Calculated properties

[r2SCAN, from the Fermi surface] 1T-NbTe2 (P-3m1): average Drude plasma frequency calculated with r2SCAN = 3.89 eV
[PBEsol] N₂Ti₂VZn (P6₃/mmc): elastic shear modulus = 110 GPa, Young's modulus = 275 GPa
[HSE06 with independent particles, at 589 nm] orthorhombic lanthanum scandate (Pnma), wavelength: 589: n at 589 nm (HSE06, for ħω < direct Eg) = 2.05, refractive-index anisotropy Δn at 589 nm from the HSE06 electronic structure (when below the direct energy gap) = 0.034
[PBE0] BO₃Rh (R3̄c): magnetic moment = 0.00 μ_B/atom
[r2SCAN+rVV10] Ag₄HfTe₄ (I4̄2m): elastic shear modulus = 14 GPa, Young's modulus = 37 GPa
[AMSET without the carriers' screening of phonons (r2SCAN's bands fitted to HSE06's, with spin-orbit coupling)] AuNa₂P (Cmcm): POP share of the total electron scattering rate at 600 K (pure crystal) = 97 %, AMSET n-type PF_best/PF_worst at 600 K and the optimal doping for the best axis = 10.1, maximum n-type power factor along the best axis at 600 K (AMSET) = 35.2 μW/(cm K²), AMSET n-type conductivity at 600 K for n = 10¹⁹ cm⁻³ = 120 S/cm, electron drift mobility μ computed using AMSET at a carrier density of 10¹⁹ cm⁻³ and 600 K = 75 cm²/(V s)
[r2SCAN] AsCu₃S₂Se₂ (C2), (301̄) slab: surface energy γ = 0.31 J/m2
[r2SCAN+rVV10] Dy₂InNi₂ (P4/mbm): mass per unit volume = 9.61 g/cc, signed distance to the hull of all other phases (positive above) = 25 meV/atom, electronic density of states at the Fermi level N(EF) = 0.58 per eV per atom
[Boltzmann equation in the hybrid HSE06] AlSbTeZn (Pmn2₁), temperature: 300: directionally averaged HSE06 κL at 300 K = 14.01 W/m·K, HSE06-BTE phonon thermal conductivity at 300 K, minimised over all directions = 13.43 W/m·K, ratio of κL along the most conductive direction to that along the least conductive at 300 K (Boltzmann transport, HSE06) = 1.12, average fractional linewidth Γ/ω at T = 300 K from the HSE06 phonon BTE = 0.73 %, HSE06 BTE fraction of phonon thermal conductivity arising from intermode tunneling at 300 K = 0.33 %
[r2SCAN] HfN₄Zr₃ (R3̄m): enthalpy of formation = -1.93 eV per atom
[r2SCAN, for the best-conducting or the mean polarisation] CNTa₄ (C2/m), wavelength: 633, thickness: 10 (remark: above a zero of ε1 at 1.50 eV that is too damped to count): energy of the first plasmon for the polarisation of highest conductivity or averaged over polarisations = 22.44 eV
[HSE06] Ga₂SiTe (I4̄2d): calculated Eg^dir = 1.55 eV, calculated band-gap energy (incl. SOC) = 1.26 eV
[HSE06] IrO₉P₃ (P1̄): calculated Eg^dir = 4.34 eV, mass per unit volume = 3.81 g/cc, signed distance to the hull of all other phases (positive above) = -68 meV/atom
[r2SCAN] trirutile-type magnesium tantalate, (110) slab: VBM depth below vacuum = 7.95 eV
[r2SCAN] C₄Nd₂Ru (Ibam) (remark: 4f moments left out): magnetic moment = 0.00 μ_B/atom
[r2SCAN+rVV10] BaP₂ (P2₁/c): enthalpy of formation = -1.01 eV per atom
[r2SCAN+rVV10] KNaPtTe₂ (Cmc2₁): bulk modulus B = 29 GPa
[the Boltzmann equation for a metal (r2SCAN, scaled by Ziman's formula, with PBEsol's spin-orbit correction)] Ba₁₀O₃Sb₄ (I4/mmm): r2SCAN Ziman electron-phonon resistivity at 77 K, SOC-corrected where applicable = 23.78 μΩ·cm
[r2SCAN+rVV10] Cu₂O₇Sr₄ (Cmmm): bulk modulus B = 60 GPa
[r2SCAN] Ni₆SnZn (Fm3̄m): enthalpy of formation = -0.10 eV per atom
[r2SCAN+rVV10] Hg₂Tl₇ (P3̄m1): atomic volume = 28.4 A^3/atom
[AMSET (on r2SCAN's bands)] lead(IV) sulfide (PbS₂) (R3̄m), wavelength: 355, thickness: 2000, diameter: 80, bias: 5, gap: HSE06, bands: semilocal, permittivity: 17 (remark: with an input set by hand): electron mobility (μe) in the PD = 125.6 cm²/(V s), mobility μp of holes in the photodiode material = 16.8 cm²/(V s)
[r2SCAN] GaYZn (P6₃/mmc): bulk modulus B = 80 GPa
[r2SCAN] AsAu₄Cd₁₀ (R3m): calculated electronic band gap = 0.00 eV
[HSE06] Ba₂O₆PbTe (C2/m): enthalpy of formation = -1.92 eV per atom
[r2SCAN] TiTa6W5 (Amm2): atomic volume = 16.9 A^3/atom
[r2SCAN] GaGe₄Ni₂Y₄ (C2/m): bulk modulus B = 96 GPa
[r2SCAN] CFN₂Tb (Cmcm): atomic volume = 11.8 A^3/atom
[r2SCAN+U] Fe₂O₉S₂ (Cmce), (010) slab: surface energy γ = 0.54 J/m2
[r2SCAN+U] BaCu₈Mg₂O₂₆V₆ (Pm): enthalpy of formation = -1.93 eV per atom
[r2SCAN+rVV10, from the optical spectrum] SbSe₃Sn (R3m), wavelength: 633, thickness: 10: intraband plasma frequency = 3.07 eV
[HSE06] Ge₄O₁₂TiZr₃ (Pm): calculated electronic band gap = 3.82 eV